Simulation summary

compound & system & theory & remark & ionization energy [eV] \\
\hline
Ba$_{2}$GeSnTe$_{4}$ & atomically thin sheet & PBE & doubtful & 3.53 \\